Computed values

tetragonal TiIrRhSn (I-4m2, No. 119); MS0; electronic density of states near the Fermi level (within about 0.4 eV): 0.309 states/eV per atom; mixing energy relative to TiRh2Sn and TiIr2Sn in the I4/mmm structure: -12.27 meV atom⁻¹